orthorhombic HfSn<sub>3</sub>O<sub>5</sub> (space group #29); r²SCAN+rVV10; heat of formation: -2.2 eV/atom
orthorhombic KNaRuO<sub>4</sub> (space group #33); r²SCAN; heat of formation: -1.5 eV/atom
Ni2RhIn (space group F-43m); r²SCAN; heat of formation: -0.1 eV/atom
orthorhombic MnIr<sub>2</sub>O<sub>5</sub> (space group #31); r²SCAN+U; heat of formation: -1.3 eV/atom
Sr3HfO5 (space group C2); r²SCAN; heat of formation: -3.3 eV/atom
monoclinic YAu<sub>3</sub>P<sub>2</sub> (space group #15); r²SCAN+rVV10; heat of formation: -0.6 eV/atom
FeOCl (space group Pca21); r²SCAN+U; heat of formation: -1.3 eV/atom; vs measured: FeOCl (Pmmn): formation enthalpy = -97.65 kcal/mol (298 K)
Y2ZnRuO6 (space group Ibca); r²SCAN; heat of formation: -2.5 eV/atom
cubic beryllium aluminate (space group #227); r²SCAN; heat of formation: -3.2 eV/atom; vs measured: BeAl2O4 (chrysoberyl, Pnma): formation enthalpy = -2300.8 kJ/mol (298.15 K)
orthorhombic Sr<sub>2</sub>CuNiCoFeN<sub>4</sub> (space group #49); r²SCAN; heat of formation: -0.3 eV/atom
CuNiFeKrS4 (space group P1); r²SCAN+rVV10; heat of formation: -0.3 eV/atom
monoclinic KOsBeH<sub>7</sub> (space group #5); r²SCAN; heat of formation: -0.2 eV/atom
triclinic GaAlBN<sub>3</sub> (space group #1); r²SCAN; heat of formation: -1.2 eV/atom
orthorhombic Ta<sub>3</sub>N<sub>4</sub> (space group #38); r²SCAN; heat of formation: -1.3 eV/atom
tetragonal CuPtO<sub>2</sub> (space group #98); r²SCAN+U; heat of formation: -0.7 eV/atom
ScAl3O6 (space group P21/c); r²SCAN; heat of formation: -3.4 eV/atom
Bi2PtO6 (space group P312); r²SCAN+rVV10; heat of formation: -1.0 eV/atom
monoclinic ScWAs<sub>3</sub> (space group #8); r²SCAN+rVV10; heat of formation: -0.6 eV/atom
trigonal Si<sub>2</sub>CNF (space group #156); r²SCAN; heat of formation: -1.3 eV/atom
BaZnW2Te6 (space group P-1); r²SCAN; heat of formation: -0.5 eV/atom
tetragonal MnFeSe<sub>2</sub>I (space group #122); r²SCAN+rVV10; heat of formation: -0.5 eV/atom
Nb2Fe3Co (space group R-3m); r²SCAN; heat of formation: 0.0 eV/atom
orthorhombic Sr<sub>4</sub>O<sub>2</sub>(SO<sub>4</sub>)S (space group #21); r²SCAN; heat of formation: -2.4 eV/atom
triclinic VMoCoAgZnSi (space group #1); r²SCAN; heat of formation: -0.2 eV/atom